First-principles data

1. reaction MoCl* → Mo* + Cl* on Mo/Si-terminated tetragonal MoSi2(110): optB88-vdW//rev-vdW-DF2 (remark: the same calculation in rev-vdW-DF2 missed its lab check) energy barrier for the surface reaction from the adsorbed initial state 0.85 eV
2. CH3C* → CH2C* + H* on Si-terminated TiSi(210) (b < c < a): r2SCAN+rVV10//rev-vdW-DF2 (remark: the same calculation in rev-vdW-DF2 missed its lab check) energy barrier for the surface reaction from the adsorbed initial state 0.68 eV
3. dissociation of adsorbed CH3CH2CH2CH3 into CH3CH2CH2CH2* and H* on Si-terminated CoSi2(111): optB88-vdW//rev-vdW-DF2 (remark: the same calculation in rev-vdW-DF2 missed its lab check) energy barrier for the surface reaction from the adsorbed initial state 1.40 eV, energy of the activated complex relative to the reactant in the gas phase 0.94 eV
4. Mo(NH)(CO)4* dissociation to Mo(CO)4* + NH* on β-Mo2N(001) (Mo/N termination): r2SCAN+rVV10//rev-vdW-DF2 (remark: the same calculation in rev-vdW-DF2 missed its lab check) energy barrier for the surface reaction from the adsorbed initial state 0.68 eV
5. dissociation of adsorbed CHCNCH into adsorbed CHCNC and H on the Al/Ir-terminated IrAl(110) surface: rev-vdW-DF2 (remark: this method missed its lab check) energy barrier for the surface reaction from the adsorbed initial state 1.26 eV
6. the reaction Ti(N(CH3)2)2(NH3)Cl* → Ti(N(CH3)2)2(HCl)(NH2)* on N/Ti-terminated TiN(100): rev-vdW-DF2 (remark: this method missed its lab check) energy barrier for the surface reaction from the adsorbed initial state 1.64 eV
7. surface reaction CH3O_ads → HCHO_ads + H_ads on NiSi(010) terminated by both Ni and Si atoms (axis convention b < a < c): rev-vdW-DF2 (remark: this method missed its lab check) energy barrier for the surface reaction from the adsorbed initial state 1.16 eV
8. dissociation of adsorbed CHCHCH into adsorbed CHCHC and H on the Hf/N-terminated HfN(100) surface: r2SCAN+rVV10//rev-vdW-DF2 (remark: the same calculation in rev-vdW-DF2 missed its lab check; the program warned about an electronic state; a much lower path may exist) energy barrier for the surface reaction from the adsorbed initial state 1.68 eV
9. ring-opening reaction of cyclo[C(O)CCHCHCHCCH2CH2]* to adsorbed CCHCHCHCCH2CH2CO over Rh(211): r2SCAN+rVV10//rev-vdW-DF2 (remark: the same calculation in rev-vdW-DF2 missed its lab check; the slab's lower magnetic state isn't used) energy barrier for the surface reaction from the adsorbed initial state 0.92 eV
10. reaction Co(iPr-dad)* → Co(CH3CH(CH3)NCHCHNC(CH3)CH3)* + H* on Al/Co-terminated CoAl(110), iPr-dad: 1,4-diisopropyl-1,4-diazabutadiene: optB88-vdW//rev-vdW-DF2 (remark: the same calculation in rev-vdW-DF2 missed its lab check) energy barrier for the surface reaction from the adsorbed initial state 0.15 eV
11. reaction Ru(tmm)(CO)3* → Ru(CH2C(CH)CH2)(CO)3* + H* on Ru(0001) precovered with 7.5 NH per nm², 1.59 nm² cell, tmm: trimethylenemethane: optB88-vdW//rev-vdW-DF2 (remark: the same calculation in rev-vdW-DF2 missed its lab check on clean surfaces' barriers) energy barrier for the surface reaction from the adsorbed initial state 0.47 eV, energy of the activated complex relative to the reactant in the gas phase -1.92 eV, ΔETS relative to the clean surface (gas-phase reference for both) 0.81 eV
12. dissociation of adsorbed CH3NCH into adsorbed CH3NC and H on the Al/Rh-terminated RhAl(110) surface: optB88-vdW//rev-vdW-DF2 (remark: the same calculation in rev-vdW-DF2 missed its lab check; a much lower path may exist) energy barrier for the surface reaction from the adsorbed initial state 1.13 eV
13. dissociation of adsorbed CH3NHCHCH2 into adsorbed CH3NHCCH2 and H on the Co/Si-terminated CoSi(100) surface: rev-vdW-DF2 (remark: this method missed its lab check) energy barrier for the surface reaction from the adsorbed initial state 0.87 eV, energy of the activated complex relative to the reactant in the gas phase -0.94 eV
14. H2O* dissociation to OH* + H* at the (0001) surface of cobalt: RPBE//rev-vdW-DF2 energy barrier for the surface reaction from the adsorbed initial state 1.08 eV, energy of the activated complex relative to the reactant in the gas phase 1.03 eV
15. reaction TaCp(NH)(CO)* → TaCp(CO)* + NH* on N-terminated ε-TaN(10-11): optB88-vdW//rev-vdW-DF2 (remark: the same calculation in rev-vdW-DF2 missed its lab check; the saddle has no imaginary mode on a rigid slab; the barrier may be too low, as DFT didn't follow the whole path) energy barrier for the surface reaction from the adsorbed initial state 0.36 eV
16. the reaction MoF3* → MoF2* + F* on Si-terminated Mo5Si3(110): RPBE//rev-vdW-DF2 energy barrier for the surface reaction from the adsorbed initial state 0.17 eV